Computed values

[PBEsol+DMFT] pyrite-type PdN2 in Pa-3: computed band gap = 0.36 eV